DFT results

We ran v2-sregTM on NiCoZr4(100) in I422, #97 (d_slab = 6.3 Å) and found that its work function Φ is 3.08 eV.

When the (11-20) surface of V3CrAl2C2 in P3m1 (7.2 Å film) is calculated with GGA-PBEsol, the mean density of states in a window of roughly ±0.2 eV centred on EF is 0.768 states/eV per atom.

We ran r²SCAN on Co2HfBSi in I4mm, #107 and found that its cell length a is 3.582 Å, its unit-cell edge length c is 8.958 Å, its density is 9.686 g/cm3, its average nearest-neighbour interatomic distance is 2.217 Å and its Si–neighbour distance averaged over the 5 closest atoms is 2.199 Å.

We ran LDA on SnPd7P2Te2 in I4/mmm, #139 and found that its mean density of states in a window of roughly ±0.4 eV centred on EF is 0.398 states/eV per atom.

When a (11-20)-oriented film of HgCd2MgTe4 (≈9-Å-thick layer) is calculated with GGA-PBEsol, the conduction band minimum below the vacuum level is 3.95 eV.

When a neutral interstitial hydrogen atom (H_i) in Zr3Sc2CaN6 in P-1, #2 (36-site supercell, all Δμ = 0 relative to the elemental phases) is calculated with MACE-MPA-0 (machine-learned potential), the ΔEf is 0.99 eV.

We ran r2SCAN+rVV10 on Ga6P5Sb in Cm, #8 and found that its calculated width of the largest electronic gap close to EF is 0.708 eV and its calculated HOMO-LUMO gap is 0.708 eV.

We ran r²SCAN on Zn3CdGe2Pb2As8 in C2 and found that its formation energy from the elements is -0.15 eV per atom.

When neutral antisite indium on the gold sublattice (In_Au) in In4Au3 in I-43d, #220 (supercell size: 28 atoms, chemical potential limit: Au-rich) is calculated with vdW-DF-C09 (remark: doubtful: it includes the strain energy of another functional's geometry), the ΔEf is 0.84 eV.

We ran HSE on Na3KO2 in Imma, #74 and found that its cell volume per atom is 18.5 Å³/atom.

We ran r2SCAN+D3(BJ) on an atomically thin sheet of VZrTe4 in P2/m, #10 (thickness of 2 layers) and found that its largest on-site spin moment is 1.819 μB.

When Mn substituting for V in B2 VRu in Pm-3m (25% Mn) is calculated with HSE, the spin polarization P close to the Fermi level is 70.64 %, the net spin magnetization integrated over the cell is 6.248 μB and the largest on-site spin moment is 4.029 μB.

We ran r²SCAN on substitutional tantalum on the tungsten site (Ta_W) in Al5W in C2/c, #15 (substituted fraction x = 1/6) and found that its energy of substitution is -0.42 eV.

When a neutral oxygen self-interstitial (O_i) in Cu2Ca3O5 in Immm, #71 (calculated in a cell of 50 atoms) is calculated with r2SCAN+rVV10, the mean density of states in a window of roughly ±0.4 eV centred on EF is 0.199 states/eV per atom.

We ran HSE12 on Cd2GeSe4 in I-4, #82 and found that its calculated width of the largest electronic gap close to EF is 2.204 eV and its calculated HOMO-LUMO gap is 2.204 eV.

When the (100) surface of Rb2MgClBr3 in Immm (7.5 Å film) is calculated with r2SCAN+D3(BJ), the conduction band minimum below the vacuum level is 1.57 eV.